* As2Te3 in P-1, No. 2, Bi-on-Te substitution (6-fold site), on 1 of 21 sublattice sites: MACE-MPA-0+D3(BJ) (machine-learned potential) energy of substitution 0.47 eV
* GaAl4P2As3 in R3m, No. 160, neutral vacant As site (site 3 of 3), 70 atoms per supercell, pure elements as reference: r2SCAN+D4 (remark: doubtful) formation enthalpy 4.03 eV
* Ag4Cu, thin (001)-oriented layer, thickness ≈ 11 Å, indexed as {103} in the underlying tetragonal cell, Pd substituted for the outermost Ag: DFT-r2SCAN electronic DOS in a window of about ±0.2 eV centered on the Fermi energy 0.311 states/eV per atom
* TiNiC in P-62m, Si substituting for C (next to 3 Ni and 6 Ti), 1 in 9: DFT (LDA) (remark: doubtful: it includes the strain energy of another functional's geometry) energy of substitution 0.49 eV
* Ta3Mo in P4/nmm: DFT-r2SCAN calculated E_gap 0.00 eV
* InSiS3 in P-31m, No. 162, atomically thin sheet, 2 layers thick: rev-vdW-DF2 ionization energy 6.46 eV
* (11-20) VMo2CrN4 surface in P3m1, No. 156, 5.5-Å-thick slab: DFT-HSE06 calculated E_gap 0.00 eV
* Pt5Se8Te2 in P3m1, No. 156, I-on-Se substitution (site 2 of 8), on 1 of 32 sublattice sites: HSE06+D3(BJ) electronic DOS in a window of about ±0.4 eV centered on the Fermi energy 0.310 states/eV per atom
* ThTlAuS3 in Cmcm, No. 63: DFT-PBEsol reciprocal of the direction-averaged inverse hole effective mass 0.804 mₑ, median energy of optical transitions 4.321 eV
* Mo3VS6Se2 in Cm, No. 8, neutral vacant S site (site 6 of 6), periodic cell with 24 atoms: rVV10 electronic DOS in a window of about ±0.4 eV centered on the Fermi energy 0.337 states/eV per atom, spin polarization near the Fermi level 0.73 %, net magnetic moment of the simulation cell (spin only) 0.572 μ_B, max. atomic spin moment ms 0.295 μ_B
* (10-11) Pt3Ag2 surface in R-3m, No. 166, 4.8-Å-thick slab: DFT-HSE06 electronic DOS in a window of about ±0.2 eV centered on the Fermi energy 0.580 states/eV per atom
* (010) HfRh6Al5 surface in Cmmm, No. 65, 12.6-Å-thick slab: DFT-PBEsol calculated E_gap 0.00 eV
* CuO in I4/m, No. 87: HSEsol electronic DOS in a window of about ±0.4 eV centered on the Fermi energy 0.399 states/eV per atom
* HfNi2Si2 in I4/mmm, No. 139, Mn-on-Ni substitution, on 1 of 10 sublattice sites: DFT (LDA) electronic DOS in a window of about ±0.4 eV centered on the Fermi energy 0.561 states/eV per atom
* Pd7Cu in Fm-3m, No. 225, neutral vacant Pd site (next to 12 Pd), periodic cell with 32 atoms: optB88-vdW (remark: doubtful) electronic DOS in a window of about ±0.4 eV centered on the Fermi energy 1.347 states/eV per atom
* (100) TaNi7As2 surface in I4/mmm, No. 139, 5.5-Å-thick slab: DFT-r2SCAN work function φ 4.58 eV
* (11-20) KAsSeO6 surface in P312, No. 149, 4.8-Å-thick slab: MS-B86bl ionization energy 6.58 eV
* Y2Au in Pnma, No. 62, Cd-on-Au substitution, on 1 of 8 sublattice sites: SevenNet-l3i5 (machine-learned potential) energy of substitution 1.28 eV
* MgPt2Ni in P4/mmm, No. 123, neutral Ni-on-Mg antisite, 32 atoms per supercell, pure elements as reference: SevenNet-l3i5 (machine-learned potential) formation enthalpy 1.91 eV
* SbAs3Ag4Se8 in R-3m, No. 166: DFT-r2SCAN (remark: doubtful: the cell and its end members may not have kept one structure) ΔH_mix relative to SbAgSe2 (R-3m) and AsAgSe2 (R-3m) 8.890 meV per atom
* Sc2In3AlN6 in P31m, No. 157: DFT-PBEsol G_VRH 54.78 GPa, Hill Young's modulus EH 146.4 GPa, elastic stiffness coefficient c11 234.1 GPa, elastic stiffness coefficient c12 126.1 GPa
* NaAgV2O4F4 in P2/c, No. 13, neutral Cu interstitial, periodic cell with 48 atoms: DFT-r2SCAN calculated largest eigenvalue gap in the neighborhood of the Fermi level 0.824 eV, calculated highest occupied to lowest unoccupied eigenvalue gap 0.074 eV
* Zr8Ni15PdSb8 in P3m1: DFT-HSE06 electronic DOS in a window of about ±0.4 eV centered on the Fermi energy 0.447 states/eV per atom
* Sr2AuN in P21/m, No. 11: DFT-PBEsol lattice parameter a 3.715 angstrom, b-axis lattice constant 5.196 angstrom, unit-cell edge length c 9.587 angstrom, ρ 7.062 g/cm^3, mean nearest-neighbour (NN) spacing 2.653 angstrom, lattice angle β of the conventional cell 101.1 deg
* Co2Au10In3Sn in Cm, No. 8: DFT-PBEsol ρ 15.41 g/cm^3, mean nearest-neighbour (NN) spacing 2.796 angstrom, lattice parameter a 10.00 angstrom, b-axis lattice constant 9.235 angstrom, unit-cell edge length c 7.718 angstrom, lattice angle β of the conventional cell 129.5 deg
* orthorhombic perovskite ZnGeO3, P-on-O substitution (4-fold site), on 1 of 24 sublattice sites: OFR2 net magnetic moment of the simulation cell (spin only) 0.999 μ_B, max. atomic spin moment ms 0.287 μ_B
* Ta3NbV in C2/m, No. 12, W-on-Ta substitution (next to 2 Nb, 8 Ta and 4 V), 8.33% W substitution: WC (remark: doubtful: the k-mesh, or the interpolation on it, may be too coarse) electronic DOS in a window of about ±0.4 eV centered on the Fermi energy 1.339 states/eV per atom
* CaAg6Ga4 in P-6m2, No. 187, Au-on-Ag substitution (10-fold site), on 1 of 18 sublattice sites: r2SCAN+rVV10 electronic DOS in a window of about ±0.4 eV centered on the Fermi energy 0.340 states/eV per atom
* Ni5Al3 in Pbam: DFT-r2SCAN electronic DOS in a window of about ±0.4 eV centered on the Fermi energy 0.438 states/eV per atom
* YCo2AlC in Cmcm, (100) surface, 7.6 Å film: DFT-HSE06 (remark: doubtful: it includes the strain energy of another functional's geometry) surface energy per unit area 2.24 J/m^2
* FrSrF3 in Pm-3m, No. 221: TASK calculated largest eigenvalue gap in the neighborhood of the Fermi level 9.461 eV, calculated highest occupied to lowest unoccupied eigenvalue gap 9.461 eV
* (11-20) CsFeGaF6 surface in P312, No. 149, 10.8-Å-thick slab: HISS max. atomic spin moment ms 3.630 μ_B